Tl6LaCa5 (Cmmm)
functional: r²SCAN
reflectance (450 nm): 59 %
reflectance (550 nm): 57 %
reflectance (633 nm): 65 %
reflectance (650 nm): 66 %

KInGa2I4 (P2/m)
functional: r2SCAN+rVV10
energy above hull: 118 meV/atom
cohesive energy: 2.59 eV/atom
density: 4.35 g/cm³
formation energy with spin-orbit coupling: -0.647 eV/atom

AlCu2CaSi (Imm2)
functional: r²SCAN
nearest neighbours (Cu–Si): 2.34 Å
nearest neighbours (Cu–Al): 2.47 Å
nearest neighbours (Ca–Cu): 3.07 Å

Au3TaTe4 (P-43m)
functional: r2SCAN+rVV10 shifted to the HSE06 gap
direct absorption at 589 nm: 9.7 per μm
efficiency of an ideal solar cell 0.5 μm thick by direct absorption: 18.0 %

Au3TiMg2 (P4/mmm)
functional: r²SCAN
electrons per atom (filled shells, Ti 3d): 2.9
band centre from the Fermi level (filled shells, Ti 3d): -1.77 eV
electrons per atom (filled shells, Au 5d): 9.7
band centre from the Fermi level (filled shells, Au 5d): -5.12 eV

Rh3NiGe4 (Pm)
functional: r²SCAN
elastic constant (C46): -3.2 GPa

MgThSi2 (I41/amd)
functional: r²SCAN
electrons per atom (filled shells, Th 6d): 3.0
band centre from the Fermi level (filled shells, Th 6d): -2.96 eV
electrons per atom (filled shells, Th 5f): 0.6
band centre from the Fermi level (filled shells, Th 5f): -1.47 eV
electrons per atom (filled shells, Si 3p): 3.0
band centre from the Fermi level (filled shells, Si 3p): -3.61 eV

C3H4LiN7O (P-1)
functional: r2SCAN+rVV10
elastic constant (C11): 36.0 GPa
elastic constant (C12): 14.9 GPa
elastic constant (C13): 12.7 GPa
elastic constant (C22): 45.9 GPa
elastic constant (C23): 40.6 GPa
elastic constant (C33): 159 GPa

SnRbBrCl2 (P21/m)
functional: HSE
calculated least direct gap: 3.61 eV
calculated band gap with spin-orbit coupling: 3.48 eV
calculated least direct gap with spin-orbit coupling: 3.54 eV

SrLa3Fe4O12 (Pm)
functional: r2SCAN+U
log moment slope with log volume: 0.15
hydrostatic bulk modulus: 170 GPa

AgZn4Ga5 (C2/m)
functional: r²SCAN
field gradient Vzz (Ag): -0.90 ×10²¹ V/m²
field gradient's asymmetry (Ag): 0.06

GeV4Te8 (F-43m)
functional: r2SCAN+rVV10
electrons per atom (filled shells, Ge 4s): 1.6
band centre from the Fermi level (filled shells, Ge 4s): -9.10 eV
electrons per atom (filled shells, Ge 4p): 2.4
electrons per atom (filled shells, V 3d): 3.8
band centre from the Fermi level (filled shells, V 3d): -1.71 eV
electrons per atom (filled shells, Te 5s): 1.8